Computed values

| Formula | System | Functional | Remark | Result |
|---|---|---|---|---|
| N_O in a-InGaZnO₄ (cooling rate 270 K/ps) | q = 0, N bound to Zn (1.91 Å), In (2.10 Å) and In (2.17 Å) | DFT-r2SCAN | a learned potential made the glass | net Bader charge of that nitrogen atom -1.11 e |
| Si(001)-(2×1) slab with the remaining surface sites passivated by hydrogen | band of the antisymmetric deformation of GeH3 bonded to Ge (mixed with the antisymmetric deformation of GeH3 bonded to Si; 3 modes per cell) at the reacting site after the step Ge2H6(g) → GeH3* + GeH3* (at neighbouring atoms of two dimers in one row (bare Si and bare Ge)), lateral cell size 2.4 nm² | r2SCAN+rVV10 | the product may have lower forms | intensity-weighted average harmonic wavenumber 870 1/cm; harmonic frequency with H replaced by D 618 1/cm |